DD-PBE0 on HSE06 geometries predicts that an Al-on-Zr substitution neighboring a Si-on-Zr substitution in monoclinic zirconia (charge 0, spin 1/2, about C1 symmetry, nucleus: O with 4 Zr at 2.14 to 2.36 Å, 2.51 Å from the atom with the most spin) (remark: a lower, rearranged state exists) has a Fermi contact hyperfine coupling a_iso of ¹⁷O of -12.5 MHz, a uniaxial hyperfine constant b of the oxygen-17 nucleus (A∥ = a + 2b) of -6.50 MHz, a ¹⁷O quadrupolar coupling constant C_Q of -0.84 MHz and a spin density integrated over the atom's Voronoi cell of 0.037 electrons. DFT-HSE06 gives the Ir interstitial in alpha-alumina (#167) (charge +2, spin 1/2, about Ci symmetry, nucleus: O with 4 Al at 1.90 to 2.15 Å and 1 Ir at 2.03 Å, 2.03 Å from the atom with the most spin, mean of 4 alike) a Fermi contact hyperfine coupling a_iso of ¹⁷O of -3.80 MHz, a uniaxial hyperfine constant b of the oxygen-17 nucleus (A∥ = a + 2b) of -1.60 MHz, a ¹⁷O quadrupolar coupling constant C_Q of -4.03 MHz, an asymmetry of the EFG tensor of 0.60, a spin density integrated over the atom's Voronoi cell of 0.004 electrons and a p-orbital spin population in the atom's PAW sphere of 0.002 electrons.